Computed values

amorphous gallium zinc oxide with an atomic Ga:Zn ratio of 1:1, Zn atom (bonded to 4 O; 2.42 Å from the defect) at an O vacancy with one H 2.2 Å away (charge -1; as H on metal; the missing O was bonded to 1 Ga and 3 Zn; the metals nearest to the vacant site are Ga at 1.5 Å, Zn at 1.7 Å, Zn at 1.8 Å, Zn at 2.0 Å and Ga at 3.3 Å) by r²SCAN (remark: such values missed their lab check; a learned potential made the glass; metals trap two of the electrons) → C_Q(⁶⁷Zn) 20.2 MHz, ηQ 0.71
amorphous gallium zinc oxide with an atomic Ga:Zn ratio of 1:2, Zn atom (bonded to 4 O; 3.32 Å from the defect) at an O vacancy with one H 3.9 Å away (charge -1; as H on metal; the missing O was bonded to 4 Zn; the metals nearest to the vacant site are Zn at 1.6 Å, Zn at 1.8 Å, Zn at 1.9 Å, Zn at 2.1 Å and Zn at 2.9 Å) by LAK on r2SCAN geometries (remark: such values missed their lab check; a learned potential made the glass; it may ionize in a larger cell; metals trap two of the electrons, and in HSE06 such forms are almost never as stable as charge +1; the sign means little, as η is near 1) → C_Q(⁶⁷Zn) 31.5 MHz
amorphous indium zinc oxide with an atomic In:Zn ratio of 1:2, Zn atom (bonded to 5 O; 3.80 Å from the defect) at an O vacancy (charge +2; the missing O was bonded to 2 In and 2 Zn; nearest metals In at 2.2 Å, Zn at 2.2 Å, In at 2.3 Å, Zn at 2.8 Å and Zn at 3.4 Å) by LAK on r2SCAN geometries (remark: such values missed their lab check; a learned potential made the glass) → C_Q(⁶⁷Zn) 26.4 MHz
amorphous multicomponent oxide with In, Ga and Zn cations in a mole ratio of 2:1:3, Zn atom (bonded to 3 O at 1.86 to 2.01 Å), sample 3, generated by quenching, no defect introduced by LAK on r2SCAN geometries (remark: such values missed their lab check; a learned potential made the glass) → C_Q(⁶⁷Zn) 46.6 MHz
amorphous multicomponent oxide with In, Ga and Zn cations in a mole ratio of 3:1:1, Zn atom (with a share of the trapped electrons; neighbours O at 1.98 and 1.99 Å; nearest metal In at 2.55 Å; 5.41 Å from the defect) at interstitial H (charge -1; as a hydroxyl; nearest metals Ga at 2.5 Å, In at 2.7 Å, Ga at 2.7 Å, In at 2.9 Å and Ga at 3.1 Å) by LAK on r2SCAN geometries (remark: such values missed their lab check; a learned potential made the glass; it may ionize in a larger cell; metals trap two of the electrons, and in HSE06 such forms are almost never as stable as charge +1; includes a lasting rearrangement of the glass) → C_Q(⁶⁷Zn) 34.2 MHz, ηQ 0.11
amorphous multicomponent oxide with In, Ga and Zn cations in a mole ratio of 2:3:1, Zn atom (bonded to 5 O; to 4 O without the defect; 2.58 Å from the defect) at an O vacancy (charge +2; the missing O was bonded to 2 In, 1 Ga and 1 Zn; nearest metals In at 2.1 Å, Ga at 2.2 Å, In at 2.3 Å, Zn at 2.6 Å and In at 3.2 Å) by r²SCAN (remark: such values missed their lab check; a learned potential made the glass) → C_Q(⁶⁷Zn) 14.3 MHz, ηQ 0.30
amorphous In-Zn oxide (In:Zn = 5:1), Zn atom (bonded to 4 O at 1.91 to 2.04 Å), defect-free, quenched sample 4 by LAK on r2SCAN geometries (remark: such values missed their lab check; a learned potential made the glass) → C_Q(⁶⁷Zn) 29.6 MHz
amorphous In-Ga-Zn oxide (In:Ga:Zn = 1:1:4), Zn atom (bonded to 4 O; to 5 O without the defect; 2.56 Å from the defect) at an O vacancy (charge 0; the missing O was bonded to 1 In, 1 Ga and 2 Zn; nearest metals Ga at 1.6 Å, Zn at 1.7 Å, In at 2.1 Å, Zn at 2.6 Å and Ga at 3.3 Å) by r²SCAN (remark: such values missed their lab check; a learned potential made the glass) → C_Q(⁶⁷Zn) 27.1 MHz, ηQ 0.42
amorphous multicomponent oxide with In, Ga and Zn cations in a mole ratio of 1:3:6, Zn atom (bonded to 4 O; 3.97 Å from the defect) at an O vacancy (charge 0; the missing O was bonded to 1 Ga and 2 Zn; nearest metals Zn at 1.3 Å, Ga at 1.6 Å, Ga at 2.8 Å, Zn at 2.9 Å and Zn at 3.4 Å) by r²SCAN (remark: such values missed their lab check; a learned potential made the glass) → C_Q(⁶⁷Zn) 46.8 MHz, ηQ 0.27
reduced-density amorphous InGaZnO4 (ρ = 4.75 g cm⁻³), Zn atom (bonded to 4 O; 3.71 Å from the defect) at an O vacancy with one H 4.1 Å away (charge +1; as H on metal; the missing O was bonded to 2 Ga and 1 Zn; the metals nearest to the vacant site are Zn at 2.0 Å, Ga at 2.5 Å, Ga at 3.3 Å, In at 3.6 Å and In at 3.7 Å) by r²SCAN (remark: such values missed their lab check; a learned potential made the glass; includes a lasting rearrangement of the glass; the sign means little, as η is near 1) → C_Q(⁶⁷Zn) -28.3 MHz, ηQ 0.92
amorphous indium zinc oxide with an atomic In:Zn ratio of 1:3, Zn atom (bonded to 3 O; to 4 O without the defect; 2.96 Å from the defect) at interstitial H (charge -1; as H on metal; nearest metals Zn at 1.6 Å, Zn at 1.9 Å, In at 2.2 Å, Zn at 3.0 Å and Zn at 3.1 Å) by HSE06 on r2SCAN geometries (remark: such values missed their lab check; a learned potential made the glass; usually not the lowest form at this charge) → C_Q(⁶⁷Zn) 52.0 MHz
amorphous gallium zinc oxide with an atomic Ga:Zn ratio of 5:1, Zn atom (bonded to 4 O; 3.79 Å from the defect) at an O vacancy holding one H (charge +1; as H on metal; the missing O was bonded to 2 Ga and 1 Zn; nearest metals Ga at 1.8 Å, Ga at 2.2 Å, Zn at 2.4 Å, Ga at 2.9 Å and Ga at 3.1 Å) by LAK on r2SCAN geometries (remark: such values missed their lab check; a learned potential made the glass) → C_Q(⁶⁷Zn) -20.1 MHz
amorphous multicomponent oxide with In, Ga and Zn cations in a mole ratio of 2:1:2, Zn atom (bonded to 5 O; to 4 O without the defect; 3.79 Å from the defect) at an O vacancy (charge 0; the missing O was bonded to 1 Ga and 3 Zn; nearest metals Zn at 1.2 Å, Ga at 1.9 Å, Zn at 2.3 Å, Zn at 2.6 Å and Zn at 3.6 Å) by HSE06 on r2SCAN geometries (remark: such values missed their lab check; a learned potential made the glass) → C_Q(⁶⁷Zn) 20.7 MHz
amorphous gallium zinc oxide with an atomic Ga:Zn ratio of 2:1, Zn atom (bonded to 4 O; to 5 O without the defect; 2.79 Å from the defect) at an O vacancy (charge +2; the missing O was bonded to 2 Ga and 1 Zn; nearest metals Ga at 2.1 Å, Zn at 2.1 Å, Ga at 2.5 Å, Zn at 2.8 Å and Ga at 3.1 Å) by HSE06 on r2SCAN geometries (remark: such values missed their lab check; a learned potential made the glass; includes a lasting rearrangement of the glass) → C_Q(⁶⁷Zn) 21.5 MHz
amorphous multicomponent oxide with In, Ga and Zn cations in a mole ratio of 1:3:2, Zn atom (bonded to 4 O; 3.83 Å from the defect) at an O vacancy holding two H (charge 0; as two H on metals; the missing O was bonded to 1 Ga and 3 Zn; nearest metals Zn at 1.7 Å, Zn at 2.0 Å, Ga at 2.3 Å, Zn at 2.9 Å and Ga at 3.2 Å) by HSE06 on r2SCAN geometries (remark: such values missed their lab check; a learned potential made the glass) → C_Q(⁶⁷Zn) -15.9 MHz
amorphous gallium zinc oxide with an atomic Ga:Zn ratio of 1:5, Zn atom (bonded to 4 O; 3.65 Å from the defect) at interstitial H (charge -1; as H on metal; nearest metals Zn at 1.7 Å, Ga at 1.8 Å, Zn at 2.2 Å, Zn at 3.0 Å and Zn at 3.1 Å) by HSE06 on r2SCAN geometries (remark: such values missed their lab check; a learned potential made the glass; usually not the lowest form at this charge) → C_Q(⁶⁷Zn) 25.8 MHz
amorphous multicomponent oxide with In, Ga and Zn cations in a mole ratio of 1:4:1, Zn atom (bonded to 4 O; 2.86 Å from the defect) at an O vacancy holding two H (charge +2; as one H on metal and a hydroxyl; the missing O was bonded to 3 Ga; nearest metals Ga at 1.5 Å, Zn at 2.9 Å, Ga at 3.0 Å, Ga at 3.0 Å and Ga at 3.0 Å) by r²SCAN (remark: such values missed their lab check; a learned potential made the glass; includes a lasting rearrangement of the glass) → C_Q(⁶⁷Zn) 8.7 MHz, ηQ 0.12
amorphous indium zinc oxide with an atomic In:Zn ratio of 1:5, Zn atom (bonded to 4 O at 1.94 to 2.04 Å) (the lower in coupling of 2 such), sample 3, generated by quenching, no defect introduced by LAK on r2SCAN geometries (remark: such values missed their lab check; a learned potential made the glass) → C_Q(⁶⁷Zn) 10.5 MHz
amorphous indium zinc oxide with an atomic In:Zn ratio of 1:1, Zn atom (neighbours O at 1.92, 1.94 and 2.03 Å; H at 1.77 Å; nearest metal Zn at 2.73 Å; 1.77 Å from the defect) at an O vacancy holding one H (charge +1; as H on metal; the missing O was bonded to 1 In and 3 Zn; nearest metals Zn at 2.0 Å, In at 2.2 Å, Zn at 2.3 Å, In at 3.0 Å and Zn at 3.1 Å) by HSE06 on r2SCAN geometries (remark: such values missed their lab check; a learned potential made the glass; includes a lasting rearrangement of the glass) → C_Q(⁶⁷Zn) -13.8 MHz, ηQ 0.48
amorphous In-Ga-Zn oxide (In:Ga:Zn = 5:1:6), Zn atom (bonded to 4 O; to 5 O without the defect; 3.73 Å from the defect) at interstitial H (charge +1; as a hydroxyl; nearest metals In at 2.6 Å, In at 2.7 Å, In at 2.7 Å, Zn at 2.9 Å and Ga at 2.9 Å) by HSE06 on r2SCAN geometries (remark: such values missed their lab check; a learned potential made the glass; includes a lasting rearrangement of the glass) → C_Q(⁶⁷Zn) 24.6 MHz
amorphous multicomponent oxide with In, Ga and Zn cations in a mole ratio of 3:1:2, Zn atom (bonded to 3 O and 1 H; to 4 O without the defect; 1.87 Å from the defect) at an O vacancy with one H 2.8 Å away (charge -1; as H on metal; the missing O was bonded to 2 In, 1 Ga and 1 Zn; the metals nearest to the vacant site are In at 1.5 Å, In at 2.1 Å, Zn at 2.2 Å, Ga at 2.2 Å and Ga at 3.4 Å) by HSE06 on r2SCAN geometries (remark: such values missed their lab check; a learned potential made the glass; metals trap two of the electrons, and in HSE06 such forms are almost never as stable as charge +1) → C_Q(⁶⁷Zn) 35.5 MHz
amorphous indium zinc oxide with an atomic In:Zn ratio of 2:1, Zn atom (bonded to 4 O at 1.98 to 2.14 Å), sample 4, generated by quenching, no defect introduced by LAK on r2SCAN geometries (remark: such values missed their lab check; a learned potential made the glass; the sign means little, as η is near 1) → C_Q(⁶⁷Zn) 18.6 MHz